DFT results

Calculations on HfZrMoN3 in P63mc with DFT-r2SCAN yield a density of states within about 0.4 eV of the Fermi level of 0.458 states/eV per atom.